Simulation summary

formula  space group  theory  average DOS within approximately ±0.2 eV of the Fermi level [states/eV per atom]
ZrPtIn5  P4/mmm  HSE  0.339